Within ωB97M-V/SMD//B3LYP-D4, the second transition state in the aqueous cleavage of the B-F bond of [B(OH)2F-F]⁻ by water (3 further explicit waters, in pure water, dissociative path; at this point: B-O forms) is found to have an intrinsic atomic orbital charge on the central B of 0.99 e, an intrinsic atomic orbital charge on the leaving F of -0.71 e and a B-O Wiberg bond order (forming bond) of 0.29. the second transition state in the aqueous cleavage of the B-O bond of [B(OH)3-OSiH3]⁻ (a cluster model of borosilicate glass) by water (3 further explicit waters, in pure water, dissociative path; at this point: B-O forms) was studied in ωB97M-V/SMD//B3LYP-D4, where its intrinsic atomic orbital charge on the central B equals 0.91 e, its intrinsic atomic orbital charge on the leaving O equals -1.03 e and its B-O Wiberg bond order (forming bond) equals 0.34. Within ωB97M-V/SMD//B3LYP-D4, the intermediate in the aqueous cleavage of the B-O bond of [B(OH)F2-OSiH3]⁻ (a cluster model of borosilicate glass) by water (3 further explicit waters, in pure water, dissociative path; at this point: with the bond broken and nothing in its place) is found to have an intrinsic atomic orbital charge on the central B of 1.11 e and an intrinsic atomic orbital charge on the leaving O of -1.01 e. Within ωB97M-V/SMD//B3LYP-D4, the intermediate in the aqueous cleavage of the B-O bond of [BF(OH)2-OH]⁻ by HF (3 further explicit waters, etchant at 1 mol/L, dissociative path; at this point: with the bond broken and nothing in its place) is found to have an intrinsic atomic orbital charge on the central B of 1.05 e and an intrinsic atomic orbital charge on the leaving O of -0.87 e. Within ωB97M-V/SMD//B3LYP-D4, the intermediate in the aqueous cleavage of the B-O bond of [B(OH)3-OSiH3]⁻ (a cluster model of borosilicate glass) by water (3 further explicit waters, in pure water, dissociative path; at this point: with the bond broken and nothing in its place) is found to have an intrinsic atomic orbital charge on the central B of 0.96 e and an intrinsic atomic orbital charge on the leaving O of -1.03 e. Within ωB97M-V/SMD//B3LYP-D4, the second transition state in the aqueous cleavage of the B-O bond of [B(OH)3-OH]⁻ by HF (3 further explicit waters, etchant at 1 mol/L, dissociative path; at this point: B-F forms) is found to have an intrinsic atomic orbital charge on the central B of 0.92 e, an intrinsic atomic orbital charge on the leaving O of -0.81 e and a B-F Wiberg bond order (forming bond) of 0.28. Within ωB97M-V/SMD//B3LYP-D4, the intermediate in the aqueous cleavage of the B-F bond of [B(OH)3-F]⁻ by OH⁻ (3 further explicit waters, etchant at 1 mol/L, dissociative path; at this point: with the bond broken and nothing in its place) (remark: continuum solvation is poor at so high a charge) is found to have an intrinsic atomic orbital charge on the central B of 0.94 e and an intrinsic atomic orbital charge on the leaving F of -0.74 e.